With ωB97M-V//r2SCAN+rVV10, we obtain for the reaction Al(SCH3)2* + F* + CH3SH(g) → Al(SCH3)3* + HF(g) at a top Al atom (originally bonded to 6 F) on α-AlF<sub>3</sub>(01-12) at its sixfold-coordinated site (lateral cell area of 1.92 nm²) (remark: not checked against measurements; a state may be metastable) a ΔE of ligand uptake of 1.93 eV.
Calculations on the reaction Ga(OCH3)2* + F* + Si(CH3)3(OCH3)(g) → Ga(OCH3)3* + SiF(CH3)3(g) at the added Ga atom (originally bonded to 6 F) on GaF<sub>3</sub>(01-12) + 1 GaF<sub>3</sub> unit (lateral cell area of 2.01 nm²) with rev-vdW-DF2//r2SCAN+rVV10 (remark: not checked against measurements) yield a ΔE of ligand uptake of -0.66 eV.
With HSE06-D3(BJ)//r2SCAN+rVV10, we obtain for the reaction Mn* + en(g) → Mn(en)* (en = ethylenediamine) at a top Mn atom (originally bonded to 5 Cl) on MnCl<sub>2</sub> (10-14) surface (lateral cell area of 1.58 nm²) (remark: not checked against measurements) a ΔE of ligand uptake of -1.73 eV.
Calculations on the reaction Zr* + F* + HI(g) → ZrI* + HF(g) at a top Zr atom (originally bonded to 6 F; already out on the surface, 6.4 Å from its lattice site) on fluorine-terminated m-ZrO<sub>2</sub>(-111) with a F surface density of 18.0 nm⁻² (after surface restructuring, in a cell of 1.33 nm²) with r2SCAN+rVV10 (remark: not checked against measurements; the surface has many rebuilt forms, and lower ones may exist; the surface is metastable, as it has a lower form) yield a ΔE of ligand uptake of 0.33 eV.
Calculations on the reaction AlCl3(py)* + pyridine(g) → AlCl3(py)2* (py = pyridine) at a top Al atom (originally bonded to 3 O) on amorphous Al<sub>2</sub>O<sub>3</sub> at zero adsorbate coverage (lateral cell area of 1.11 nm²) with ωB97M-V//r2SCAN+rVV10 (remark: not checked against measurements; a state may be metastable; crowded by its periodic images; one patch of a glass that a learned potential made) yield a ΔE of ligand uptake of -0.66 eV.
With r2SCAN+rVV10, we obtain for the reaction ZrH3* + F* + SiH4(g) → ZrH4* + SiH3F(g) at a top Zr atom (originally bonded to 6 F) on amorphous form of ZrF<sub>4</sub> (lateral cell area of 1.39 nm²) (remark: not checked against measurements; one site of one small amorphous model) a ΔE of ligand uptake of 0.96 eV.